[HSE06] monoclinic HfO2 in P21/c, Sn on Hf's site next to a vacancy of O, on the O site with 3 Hf neighbours at a mean 2.08 Å, net spin 0 μB at charge 0 and 1 μB at charge -1 (remark: such values missed their lab check): energy released on relaxing charge state 0 from the equilibrium geometry of charge state -1 to its own = 0.95 eV, mean number of phonons emitted (Huang–Rhys factor) on relaxing in charge state 0 from the charge -1 geometry = 29, effective phonon energy ħΩ in charge state 0, along the 0/-1 configuration coordinate = 26 meV, energy released on relaxing charge state -1 from the equilibrium geometry of charge state 0 to its own = 1.01 eV, mean number of phonons emitted (Huang–Rhys factor) on relaxing in charge state -1 from the charge 0 geometry = 34, effective phonon energy ħΩ in charge state -1, along the 0/-1 configuration coordinate = 24 meV
[HISS] beta-Si₃N₄, (Mg_Si + V_N) complex, N site surrounded by 3 Si atoms averaging 1.73 Å away, m_tot(q = 0) = 1 μB, m_tot(q = -1) = 0 μB (remark: one charge is never the lowest (negative U); from an extrapolated curve; such values missed their lab check): energy released on relaxing charge state 0 from the equilibrium geometry of charge state -1 to its own = 1.55 eV, mean number of phonons emitted (Huang–Rhys factor) on relaxing in charge state 0 from the charge -1 geometry = 52